Calculated properties

According to r2SCAN+rVV10, amorphous SiOxNy (O:N = 24:76) (remark: a learned potential made the glass) has an electronic dielectric constant of 3.68 and a static relative permittivity of 7.51.
At the r2SCAN+rVV10 level, amorphous Ge23S24Se24Si29 (remark: a learned potential made the glass) shows an electronic dielectric constant of 7.61 and a static relative permittivity of 10.5.
According to r2SCAN+rVV10, amorphous Zr45Sr33Al17La5 oxynitride with 38% N (remark: a learned potential made the glass) has an electronic dielectric constant of 4.58 and a static relative permittivity of 18.2.
At the r2SCAN+rVV10 level, amorphous Si0.86Sr0.08Al0.06O1.89 (remark: a learned potential made the glass; the cells have voids) shows an electronic dielectric constant of 2.30 and a static relative permittivity of 5.28.